First-principles data

ZrSnGeSiO$_8$ in Imm2, #44 / rigid-ion Morse (force field) (remark: doubtful: the cell and its end members may not have kept one structure) / energy of mixing from Sn2GeSiO8 and Zr2GeSiO8 in the Imm2 structure: 1.186 meV/atom